r2SCAN predicts that manganese incorporated on the platinum sublattice (Mn_Pt) in Y3Pt2AuZn3 intermetallic (P31m, No. 157) (1 in 6) has a substitution energy of 3.05 eV.
r2SCAN-L predicts that HfNbAg2Ge4 (hafnium niobium silver germanide) (Imma, No. 74) (remark: doubtful: it includes the strain energy of another functional's geometry) has a formation energy of -0.17 eV per atom.
AM05 predicts that In substituting for Sc (site 1 of 3) in Y3Sc5S8 (R-3m) (1 in 10) has a density of states within about 0.4 eV of the Fermi level of 0.474 states/eV per atom.
r2SCAN predicts that a film, in (100) orientation, of Y2NBi (about 11 Å thick (on the ordered crystal's own axes), with Lu for the outermost Y) has a work function of 3.43 eV.
HSE12s gives Ti3Ir2NiInAl2 (010) (Amm2, No. 38) (18.7 Å film) a density of states within about 0.2 eV of the Fermi level of 0.373 states/eV per atom.
r2SCAN gives W substituting for Zr in Ruddlesden-Popper Ba2ZrO4 (I4/mmm) (1 in 5) (remark: doubtful: differences from other cells or methods may come from unequal k-meshes, smearings or other settings) a largest spin moment on one atom of 0.925 μB.
r2SCAN gives a film, in (001) orientation, of Pd4Ni intermetallic (about 9 Å thick ({100} on the underlying cubic axes), with Au for the outermost Pd) a net magnetic moment of 0.30 μB per atom.
optB88-vdW gives Pd2AuSn4 intermetallic (R-3m, No. 166) (remark: doubtful: it includes the strain energy of another functional's geometry) a formation energy of -0.21 eV per atom.
WC predicts that bismuth incorporated on the lead sublattice (Bi_Pb) in PtPb2 intermetallic (I4/mcm, No. 140) (1 in 16) (remark: doubtful: it includes the strain energy of another functional's geometry) has a substitution energy of -0.07 eV.
r2SCAN+D3(BJ) gives ordered NbSe0.25S2.75 (Pm, No. 6) a formation energy of -1.01 eV per atom.
r2SCAN+SOC predicts that a neutral native niobium interstitial (Nb_i) in ordered Ta0.5Nb0.5C (P31m, No. 157) (36-atom cell, from the pure elements) (remark: doubtful: it includes the strain energy of another functional's geometry) has a formation energy of 0.94 eV.
HSE06 predicts that zinc incorporated on the gallium sublattice (Zn_Ga) (next to 1 P and 3 Sb) in Ga4Al2P3Sb3 (Pm, No. 6) (1 in 8) has a substitution energy of 0.54 eV.
SG4 predicts that ruthenium incorporated on the rhodium sublattice (Ru_Rh) in Rh2CuSi (rhodium copper silicide) (Fm-3m, No. 225) (1 in 16) has a density of states within about 0.4 eV of the Fermi level of 0.553 states/eV per atom.
HISS gives a (10-10)-oriented surface of La6IrSn2 intermetallic (P-62m, No. 189) (14.7 Å film) (remark: doubtful: it includes the strain energy of another functional's geometry) a surface energy of 0.76 J/m².
PBEsol gives ordered Mg0.25Zn0.75WN2 (C2/m, No. 12) a formation energy of -0.59 eV per atom.
PET-OMat-S (machine-learned potential) gives Nb2RuCo3 (P63/mmc) a bulk modulus of 219 GPa.
HSE03 predicts that a (100)-oriented surface of BaNiRuGe2 (barium nickel ruthenium germanide) (I-4m2, No. 119) (8.1 Å film) (remark: doubtful: it includes the strain energy of another functional's geometry) has a surface energy of 1.10 J/m².
PBEsol predicts that a (110)-oriented surface of Ta2NbRu2Cu intermetallic (P4mm, No. 99) (8.5 Å film) has a surface energy of 2.34 J/m².
HSE06 predicts that Au substituting for In in rock-salt InP (Fm-3m) (1 in 27) (remark: doubtful) has a density of states within about 0.4 eV of the Fermi level of 0.327 states/eV per atom.
r2SCAN gives Ge substituting for Al (site 6 of 7) in GaAl7P3As5 (Pm) (1 in 14) a substitution energy of 2.23 eV.
r2SCAN gives Sr2ScO3F (P4/nmm, No. 129) a hole mass (harmonic mean over directions) of 1.707 m_e.
r2SCAN predicts that the (100) surface of YAu2Ga2 (I4/mmm) (6.0 Å film) has a surface energy of 1.22 J/m².
PBEsol predicts that Cu2Al intermetallic (Cmcm, No. 63) has a volume of 12.3 Å³ per atom.
Experimentally, bulk SrTa2O6 (orthorhombic, Pnma) has a band gap of 4.4 eV. HSE06 gives a (010)-oriented surface of SrTa2O6 (strontium tantalum oxide) (C2/m, No. 12) (3.9 Å film) a calculated smallest direct gap of 4.989 eV.